Calculated properties

Tl₂Bi₂TeSe₃ (Cm) | PET-OMAD-S (machine-learned potential) | volume: 29.8 Å³/atom
Ag₂In (R3̄m) | DFT (r2SCAN) | formation energy: 0.03 eV/atom